DFT results

formula  symmetry  system  theory  remark  NQCC of ¹¹⁵In [MHz]  ∫(ρ↑ − ρ↓) dV over the atom's Voronoi cell [electrons]
cubic indium oxide  -  zinc–silicon defect pair (ZnIn–SiIn), charge +1, spin 1/2, on the In site with 6 O at a mean 2.19 Å and the In site with 6 O at a mean 2.19 Å, about C1 symmetry, nucleus: In with 5 O at 2.09 to 2.19 Å, 4.31 Å from the atom with the most spin  DD-PBE0 on HSE06 geometries  a lower, rearranged state exists  284  -0.001
InGaZnO4  P2/m  Os on Ga's site, Ga and Zn ordered in rows, charge 0, spin 3/2, about Cs symmetry, nucleus: In with 6 O at 2.14 to 2.24 Å, 3.63 Å from the atom with the most spin, mean of 2 alike  DD-PBE0 on HSE06 geometries  -  167  0.003
wurtzite GaN  P63mc  In on Ga's site next to a vacancy of Ga, charge -2, spin 1/2, about Cs symmetry, nucleus: In with 4 N at 2.07 to 2.17 Å, part of the defect, 2.07 Å from the atom with the most spin  DD-PBE0 on HSE06 geometries  -  203  -0.004
monoclinic HfO2  P21/c  In on Hf's site next to Sc on Hf's site, charge -1, spin 1/2, about C1 symmetry, nucleus: In with 7 O at 2.10 to 2.40 Å, part of the defect, 2.4 Å from the atom with the most spin  PBEsol on HSE06 geometries  a lower, rearranged state exists  136  0.003